First-principles data

Fe3Si (Fm-3m), (331) surface / r²SCAN / surface energy γ 2.30 J m⁻²
tetragonal Ni3P(001) surface, treated as non-magnetic / r²SCAN / surface energy γ 1.92 J m⁻²
KAg9Zn2(101) surface (I41/amd, tetragonal) / r²SCAN / surface energy γ 0.77 J m⁻²
Ag3Au5(110) surface (Cmmm, orthorhombic) / r²SCAN / surface energy γ 1.05 J m⁻²
KCaCl3 (Pm-3m), (210) surface / r2SCAN+rVV10 (remark: perhaps lowered by a distortion) / surface energy γ 0.32 J m⁻²
ZnCrF5(001) surface (C2/c, monoclinic) / r2SCAN+U / surface energy γ 0.56 J m⁻²
Au7ZnAl2 (I4/mmm), (112) surface / r²SCAN / surface energy γ 0.83 J m⁻²
ordered ZnSe0.8S0.2(312) surface (I-4, tetragonal) / r2SCAN+rVV10 / surface energy γ 0.58 J m⁻²
GeTe2(11-20) surface (P-3m1, trigonal) / r2SCAN+rVV10 / surface energy γ 0.35 J m⁻²
LaCu2GaGe(001) surface (P4/nmm, tetragonal) / r²SCAN / surface energy γ 1.38 J m⁻²
Sc5Bi4Se(110) surface (I4/mmm, tetragonal) / r²SCAN / surface energy γ 0.43 J m⁻²
LuNi4As2(110) surface (P42/mnm, tetragonal), treated as non-magnetic / r²SCAN / surface energy γ 1.55 J m⁻²
LaIrSn(21-30) surface (P-62m, hexagonal) / r²SCAN / surface energy γ 1.18 J m⁻²
Zr5Sn4 (P63/mcm), (30-34) surface / r²SCAN / surface energy γ 1.45 J m⁻²
Ba3Ti3O6(BO3)2(21-31) surface (P-62m, hexagonal) / r²SCAN / surface energy γ 1.11 J m⁻²
Ca2PbSiN4(213) surface (I-42m, tetragonal) / r²SCAN / surface energy γ 0.88 J m⁻²